crystal; system; theory; remark; energy relative to the O adatom [eV]
interstitial O impurity in the subsurface of Rh(211) (stepped); weakest-bound of 4 O_ads per cell (5.6 nm⁻²) taken to its lowest-energy site with depth between 2.15 and 4.3 Å, the rest remaining O_ads; RPBE on rescaled rev-vdW-DF2 geometries; the same calculation in rev-vdW-DF2 missed its lab check on pure metals; 2.75